Computed values

compound  symmetry  system  method  Sn isomer shift relative to CaSnO₃ or SnO₂ [mm/s]  ΔEQ(Sn) [mm/s]  electric field gradient Vzz at Sn [×10²¹ V/m²]  tin electric field gradient (EFG) asymmetry parameter
orthorhombic Ga₇In₂Sn  Cmmm  119Sn Mössbauer spectroscopy  r²SCAN  2.55  -0.60  7.03  0.39
hexagonal C₂SnTi₄Zn  P-6m2  119Sn Mössbauer spectroscopy  r²SCAN  2.04  2.47  -29.8  0.00
orthorhombic Al₂S₄Sn  Cccm  119Sn Mössbauer spectroscopy  r²SCAN  4.16  -0.28  3.11  0.75
triclinic C₈H₂₈Cl₈N₄O₂Sn  P-1  119Sn Mössbauer spectroscopy  r²SCAN+rVV10  0.67  0.09  -1.05  0.72
orthorhombic As₃Sn  Pmm2  119Sn Mössbauer spectroscopy  r²SCAN  2.45  -0.53  6.45  0.05
tetragonal AuRhSn₄  P4/mmm  119Sn Mössbauer spectroscopy  r²SCAN  2.19  0.94  -9.93  0.95
Nb2AuSn  P4/mmm  119Sn Mössbauer spectrum  r²SCAN  1.45  1.18  -14.2  0.00
monoclinic Cl₆Sn₂Tl  C2/m  119Sn Mössbauer spectroscopy  r²SCAN+rVV10  3.07  0.64  -7.47  0.43